Simulation summary

## non-crystalline HfO2 layer over a non-crystalline InGa3Zn2O8 underlayer, O vacancy with added N (charge -1; 6.2 Å into the amorphous InGa3Zn2O8 from the interface; nearest its centre are N at 0.0 Å, Ga at 1.9 Å and Ga at 1.9 Å) in a stack
PBEsol on HSE06 geometries results
remark: atoms' shifts narrowly missed their lab check; one small model of the interface; includes a wider rearrangement of the stack
initial-state O 1s BE shift due to the defect for the atom with the higher of 2 distinct values 3.0 Å from its center: -0.25 eV
defect-induced O 1s BE shift in the initial-state approximation (one atom, 3.1 Å from the defect center): -0.11 eV
initial-state O 1s binding-energy shift caused by the defect (one atom 3.2 Å from the defect's centre, the 5th highest in value of 5 sorts there): -0.79 eV
initial-state O 1s binding-energy shift caused by the defect (one atom 3.2 Å from the defect's centre, the 4th highest in value of 5 sorts there): -0.64 eV
defect-induced O 1s core-level binding energy shift (initial-state approximation, single atom at 3.2 Å from the defect centre, 3rd highest in value of 5 groups there): -0.33 eV
defect-induced O 1s XPS binding energy shift in the initial-state approximation for an atom located 3.2 Å from the center of the defect, ranked 2nd of the 5 types there in descending order of value: 0.00 eV

## CH3CH2CHCH2 adsorbed on Mo(110)
rev-vdW-DF2 results
remark: this method missed its lab check
adsorption energy, with more negative values meaning stronger binding: -1.88 eV
formation energy with CH4(g) and H2(g) as reference states: 1.58 eV

## a free-standing (001) film of 2 cation layers cut from polar orthorhombic (Pca21) HfO2, polar axis c, with 1 × (F⁻ added on the positive face and O replaced by F on the negative face) per 26 Å² cell, faces named by its polarization as cut
HSE06 on r²SCAN+rVV10 geometries results
remark: not checked against measurements; the film left that phase as it relaxed, and what it became depends on the search; the k-mesh can miss a band edge
ionization energy I at the face with positive polarization charge: 9.76 eV
ionization potential (IP) of the negative polar face: 8.71 eV
χ (P⁺ surface): 4.16 eV
electron affinity (EA) on the face with negative polarisation charge: 3.11 eV
calculated E_gap (counting any surface states): 5.59 eV

## RuCl2(CO)3(a) + SiI3(a) → RuCl(CO)3(a) + SiClI3(a) step at the ruthenium/silicon-terminated (110) plane of RuSi with the CsCl crystal structure
harmonic transition-state theory on r²SCAN+rVV10//rev-vdW-DF2 results
remark: the same calculation in rev-vdW-DF2 missed its lab check on barriers; further bonds break past the saddle
log10 k_fwd (s⁻¹ per site, unit coverages) at 200 °C: 1.9
log10 k_fwd (s⁻¹ per site, unit coverages) at 300 °C: 3.9
log10 k_fwd (s⁻¹ per site, unit coverages) at 400 °C: 5.4
log₁₀(k_−1/s⁻¹), reverse step, per site with θ = 1 for each reacting adsorbate, T = 300 °C: 13.1

## initially bare W(110), after adsorbing 28.3 F per nm², 0.85 nm² cell
r²SCAN+rVV10 results
remark: a rebuilt layer, which a real surface needn't reach; from a provisional projection
initial mean ICOHP of intact W–W backbonds, surface W later bonded to 3 added F: -2.60 eV
mean ICOHP of remaining tungsten–tungsten back bonds after the modification at surface W attached to 3 added F: -2.43 eV

## La-doped rutile TiO2 with 2 La replacing Ti and 2 interstitial Li per 8 formula units, lowest arrangement found, stress-free, space group Ima2, the ideal rutile cell's axes a ≤ b, single domain at 0 K and fixed strain
DFT-PBEsol results
remark: the same calculation in r2SCAN+rVV10 missed its lab check; undoped rutile TiO2 comes out much too soft
large-signal ε_r (E ∥ b, ±1 MV/cm): 33.9
b-axis polarisation at 1 MV/cm relative to zero field: 2.91 μC/cm2
energy-storage density W at E = 1 MV/cm (E ∥ b): 1.45 J/cm³

## reaction Ta(CH3C(CH2)(CH3)N)(N(CH3)2)3* → Ta(N(CH3)2)3* + CH3C(CH2)(CH3)N* on Si-terminated TaSi2(10-12)
harmonic transition-state theory on r²SCAN+rVV10//rev-vdW-DF2 results
remark: the same calculation in rev-vdW-DF2 missed its lab check on barriers; the barrier may be far too high, as the path may not begin at the reactant's lowest pose
log10 of the forward rate constant in s⁻¹ at 200 °C: -11.4
log10 of the forward rate constant in s⁻¹ at 300 °C: -7.3
log10 of the forward rate constant in s⁻¹ at 400 °C: -4.4
log₁₀(k_−1/s⁻¹), reverse step, per site with θ = 1 for each reacting adsorbate, T = 300 °C: -21.3

## α-cristobalite SiO2(101) with 4.9 Si-CH3 per nm², surface C atom (bonded to 3 H, and to Cl of the adsorbate; 1.5 Å above the adsorbate-free surface's top heavy atom) beside reacted Cl2 (split into CH3Cl (with CH3 from the slab, with no bond to the surface) and Cl (on Si)), coverage 0.61 per nm²
r²SCAN on r²SCAN+rVV10 geometries results
remark: other products may be lower
ground-state QTAIM charge of C: 0.08 e
final-state Bader charge of C, including the core-hole charge: -0.91 e

## gaseous AuCl(PF3), name: chloro(trifluorophosphine)gold
ωB97M-V without VV10//ωB97X-D3(BJ) results
remark: not checked against measurements
isotropic static electronic polarizability: 10.5 Å3

## gaseous Mo(NtBu)2(OH), name: bis(tert-butylimido)(hydroxo)molybdenum
ωB97X-D3(BJ) results
net atomic charge of molybdenum in the Hirshfeld scheme: 0.69 e
Hirshfeld charge on each tert-butylimido ligand: -0.23 e
net Hirshfeld charge of the hydroxide ligand: -0.23 e
spin population (Hirshfeld) of the molybdenum atom: 1.00
Hirshfeld spin population on each tert-butylimido ligand: -0.01
sum of Hirshfeld spin populations on O and H of the hydroxo ligand: 0.02

## Pd(111) with one Pd atom 4.5 Å below the surface replaced by O, optimized geometry has O off its nominal site
r²SCAN+rVV10 on rescaled rev-vdW-DF2 geometries results
remark: the same calculation in rev-vdW-DF2 missed its lab check on pure metals
substitution energy of O for Pd (O referenced to gas-phase H2O minus H2, Pd to solid Pd): 3.33 eV

## reactant complex of the gas-phase reaction MoCp2 + SiH3OH → MoH(OSiH3)Cp2, triplet; second reactant: a molecular model of a lone silanol, in its smallest model; surface modeled: silica
ωB97X-D3(BJ) results
entropy minus the summed entropies of the isolated reactants, all at 1 bar and 298 K: -143.4 J/(mol K)
net Hirshfeld charge on the first reactant moiety: 0.09 e
excess of spin-up over spin-down electrons on the first reactant's atoms: 1.97

## polar orthorhombic (Pca21) Hf0.5Zr0.5O2 with Mg on 3.12% of the cation sites and compensating vacancies on 1.56% of the O sites, (111)-oriented film at -2% biaxial strain, single Zr16Hf15MgO63 special quasirandom structure, lowest unconstrained polarization-switching path found for 32 formula units
r²SCAN+rVV10 results
volume per cation at the transition state: 33.03 Å3
calculated E_gap (at the transition state): 4.20 eV

## Si3N4/GaN stack with interfaces on the polar GaN faces, N vacancy (charge +1; 5.1 Å into the amorphous Si3N4 from the interface at the Ga face (0001) of GaN; nearest its centre are Si at 1.7 Å, Si at 2.1 Å and N at 2.7 Å) in a stack
PBEsol on HSE06 geometries results
remark: atoms' shifts narrowly missed their lab check; one small model of the interface; includes a wider rearrangement of the stack; atoms move off their sites
defect-induced N 1s BE shift in the initial-state approximation (one atom, 3.3 Å from the defect center): -0.03 eV
defect-induced chemical shift of the silicon 2p binding energy (initial state, one atom, lower-valued of 2 environments at 3.4 Å from the defect centre): -0.22 eV
initial-state Si 2p BE shift due to the defect for the atom with the higher of 2 distinct values 3.4 Å from its center: 0.41 eV

## the reaction COH* → OH* + C* on Mo/N-terminated β-Mo2N(001)
harmonic transition-state theory on rev-vdW-DF2 results
remark: this method missed its lab check on barriers
log10 of the forward rate constant in s⁻¹ at 200 °C: 12.3
log10 of the forward rate constant in s⁻¹ at 300 °C: 12.4
log10 of the forward rate constant in s⁻¹ at 400 °C: 12.5
log₁₀(k_−1/s⁻¹), reverse step, per site with θ = 1 for each reacting adsorbate, T = 300 °C: -0.2

## non-crystalline In–Ga–Zn oxide with [In]:[Ga]:[Zn] = 4:1:1, O atom (bonded to 2 In and 1 Ga; to 3 In and 1 Ga without the defect; 3.63 Å from the defect) at an O vacancy holding two H (charge 0; as two H on metals; the missing O was bonded to 3 In and 1 Ga; nearest metals In at 2.2 Å, In at 2.2 Å, In at 2.2 Å, Ga at 2.3 Å and In at 3.1 Å)
DFT-r2SCAN results
remark: not checked against measurements; a learned potential made the glass; with the core hole its sign may differ
initial-state O 1s core-level shift (CLS) from the mean O binding energy in the defect-free film: 0.21 eV
O 1s binding energy shift in the initial-state approximation, relative to the same atom without the defect: -0.10 eV

## Ru (Fm-3m), Ta_Ru at the (111) intrinsic stacking fault
r²SCAN (VASP) results
remark: this method missed its lab check
change in fault energy per 1% of sites, estimated for a dilute random solid solution: 3.7 mJ/m²

## non-crystalline In–Ga–Zn oxide with [In]:[Ga]:[Zn] = 5:1:6, O atom (bonded to 2 In, 1 Ga and 1 Zn; 3.48 Å from the defect) at an O vacancy (charge 0; the missing O was bonded to 2 In, 1 Ga and 1 Zn; nearest metals Ga at 1.6 Å, In at 1.8 Å, Zn at 2.3 Å, In at 2.7 Å and In at 3.5 Å)
LAK on r²SCAN geometries results
remark: such values missed their lab check; a learned potential made the glass
¹⁷O QCC (C_Q): 2.41 MHz

## Hf0.5Zr0.5O2:Al,Ce (P21/c monoclinic), Al on 12.5% and Ce on 6.25% of cation sites, compensating vacancies on 3.12% of O sites, σ = 0, single SQS configuration, Hf13Zr13Al4Ce2O62
DFT (LDA) results
remark: not checked against measurements
one third of the trace of the optical dielectric tensor: 5.10

## interstitial Cl in amorphous InGaZnO4, at a site where it rests at charge -1 as a chloride ion, with Cl bonded to Zn at 2.30 Å, Zn at 2.51 Å, Zn at 2.68 Å, Fermi level at the conduction band minimum, against ½Cl2
HSE06 (relaxed in HSE06) results
remark: a learned potential made the glass; not checked against measurements; one site in one model
formation energy in charge state -1: -0.35 eV

## tetragonal BaTiO3, Zn_{i}
DD-RSH-CAM results
remark: the perfect host is probably unstable at 0 K; a lower state may be missing; this method missed its lab check on levels
zero-phonon line energy E_ZPL for capture of a hole by the defect with charge +1: 3.86 eV
E_rel (h⁺ capture at q = +1): 1.04 eV
mean phonon energy E_ph for capture of a hole by the +1 charge state: 87 meV
lower-bound Huang-Rhys factor for capture of a hole by the defect with charge +1: 11.8
classical barrier height E_b for nonradiative h⁺ capture at q = +1: 1.93 eV
peak emission energy E_em for hole capture at charge +1 (if radiative): 2.83 eV

## MeC(NMe)2 adsorbate layer on Ni(111), 1.32 nm² cell, Me-amd: N,N'-dimethylacetamidinate
r²SCAN+rVV10//rev-vdW-DF2 results
remark: not checked against measurements; a forced packing, past saturation; its magnetic state may differ from rev-vdW-DF2's
average formation energy per adsorbate at a coverage of 4.5 nm⁻², relative to gas-phase CH4, NH3 and H2: 4.48 eV

## gas-phase dissociative ionization e⁻ + As(vinyl)2 → As(vinyl)⁺ + C2H3 + 2 e⁻
PBE0-D3(BJ)//ωB97X-D3(BJ) results
remark: not checked against measurements
thermochemical threshold E_th(0 K): 11.37 eV

## Al/Rh-terminated RhAl(110) with adsorbed CH2CH
RPBE//rev-vdW-DF2 results
remark: the same calculation in rev-vdW-DF2 missed its lab check
formation energy with CH4(g) and H2(g) as reference states: 2.74 eV